Simulation summary

Task: estimate the r2SCAN and HSE06 result for Zn2InCr3S8 (space group R-3m).
Answer: optical dielectric constant 7.13, ε_ion 3.82, refractive index (RI) 2.67, birefringence Δn 0.073, optical reflectivity at photon energies below E_g 0.207 and electronic dipole polarizability 42.2 Å³ per formula unit

Task: estimate the HSE06 hybrid DFT result for C18H6Ca3O12 (space group R-3).
Answer: optical dielectric constant 2.81, refractive index (RI) 1.68, birefringence Δn 0.339, optical reflectivity at photon energies below E_g 0.064 and electronic dipole polarizability 39.3 Å³ per formula unit

Q: What does r2SCAN meta-GGA give for Cu3Ga3SiSe8 (space group P-4)?
A: The optical dielectric constant is 8.30, the ε_ion is 2.32, the refractive index (RI) is 2.88, the birefringence Δn is 0.005, the optical reflectivity at photon energies below E_g is 0.235 and the electronic dipole polarizability is 57.0 Å³ per formula unit.

Q: What does HSE06 hybrid DFT give for BeCdSn2P4 (space group I-4)?
A: The optical dielectric constant is 9.65, the refractive index (RI) is 3.11, the birefringence Δn is 0.016, the optical reflectivity at photon energies below E_g is 0.263 and the electronic dipole polarizability is 32.0 Å³ per formula unit.

Q: What does r2SCAN meta-GGA give for Ca2SnS3 (space group P-3m1)?
A: The optical dielectric constant is 6.48, the ε_ion is 34.9, the refractive index (RI) is 2.54, the birefringence Δn is 0.119, the optical reflectivity at photon energies below E_g is 0.190 and the electronic dipole polarizability is 22.1 Å³ per formula unit.

Q: What does r2SCAN and r2SCAN+rVV10 give for minyulite (KAl2(PO4)2F·4H2O)?
A: The optical dielectric constant is 2.37, the ε_ion is 3.19, the refractive index (RI) is 1.54, the birefringence Δn is 0.011, the optical reflectivity at photon energies below E_g is 0.045 and the electronic dipole polarizability is 18.4 Å³ per formula unit.
In experiments on it, the refractive index is 1.528 (orthorhombic, at 589 nm, least principal value).

Task: estimate the r2SCAN meta-GGA result for LiCa4B3N6 (space group Im-3m).
Answer: optical dielectric constant 4.09, ε_ion 9.43, refractive index (RI) 2.02, birefringence Δn 0.000, optical reflectivity at photon energies below E_g 0.114 and electronic dipole polarizability 21.5 Å³ per formula unit

Task: estimate the HSE06 hybrid DFT result for Ta3O6N (space group Cm).
Answer: optical dielectric constant 4.79, refractive index (RI) 2.19, birefringence Δn 0.013, optical reflectivity at photon energies below E_g 0.139 and electronic dipole polarizability 18.3 Å³ per formula unit

Q: What does r2SCAN+U and HSE06 give for beta-nickel(II) oxalate?
A: The optical dielectric constant is 3.16, the ε_ion is 2.76, the refractive index (RI) is 1.78, the birefringence Δn is 0.276, the optical reflectivity at photon energies below E_g is 0.078 and the electronic dipole polarizability is 6.88 Å³ per formula unit.

Q: What does HSE06 hybrid DFT give for Zn2ScAsO6 (space group C2/c)?
A: The optical dielectric constant is 3.76, the refractive index (RI) is 1.94, the birefringence Δn is 0.114, the optical reflectivity at photon energies below E_g is 0.102 and the electronic dipole polarizability is 12.6 Å³ per formula unit.

Task: estimate the r2SCAN and r2SCAN+rVV10 result for Ca(SCN)2·2H2O (space group Pnma).
Answer: optical dielectric constant 2.89, ε_ion 3.30, refractive index (RI) 1.70, birefringence Δn 0.267, optical reflectivity at photon energies below E_g 0.067 and electronic dipole polarizability 16.2 Å³ per formula unit

Q: What does r2SCAN and r2SCAN+rVV10 give for AgCd2GaTe4 (space group I-42m)?
A: The optical dielectric constant is 8.51, the ε_ion is 2.67, the refractive index (RI) is 2.92, the birefringence Δn is 0.004, the optical reflectivity at photon energies below E_g is 0.240 and the electronic dipole polarizability is 44.2 Å³ per formula unit.